HSE gives Ca1 Sc1 Zn4 [Pmmm] (+1% equibiaxial strain in (001)) (remark: without LO-TO splitting) a highest optical phonon frequency at Γ of 218 cm⁻¹. PET-MAD-S 1.6 (machine-learned potential) predicts that Pd5 Sc1 Si1 [P4/mmm] has an atomic volume of 16 Å3/atom. r²SCAN+D3(BJ)-ATM gives Ag2 O6 Sn1 Te1 [R3] a ΔHf of -1.0 eV/atom. PET-OMAD-S (machine-learned potential) gives Al5 As6 In1 [P-31m] an atomic volume of 19 Å3/atom. r²SCAN gives Si2 Ti3 V1 [Cmmm] an atomic volume of 15 Å3/atom. GGA-PBEsol gives diiron silicide [P-3m1] (remark: without LO-TO splitting) a highest optical phonon frequency at Γ of 373 cm⁻¹. r²SCAN predicts that Ca1 Te5 Zn4 [I-4m2] (remark: without LO-TO splitting) has a highest optical phonon frequency at Γ of 248 cm⁻¹. RPA@PBEsol predicts that Mn5 W1 [C2/m] (remark: doubtful: it includes the strain energy of another functional's geometry) has a ΔHf of 0.1 eV/atom. v2-sregTM gives Al3 Pt5 [Cmmm] a DOS near EF (about ±0.2 eV) of 0.306 states/eV per atom. GGA-PBEsol predicts that LuHfGe4 [Pm] (remark: doubtful: it relaxed to a cell whose proportions differ from the given one's by over 8%) has a minimum optical phonon frequency ω_min at the Γ point (imaginary modes negative) of 88.89 cm⁻¹. r²SCAN predicts that KRb2CuO2 [I4/mmm] has an electron band mass of 1.15 m0. GGA-PBEsol gives scandium orthoaluminate [R32] a bulk modulus B of 211 GPa. In the lab, ScAlO3 (orthorhombic perovskite, Pnma) shows a bulk modulus of 218 GPa (298 K).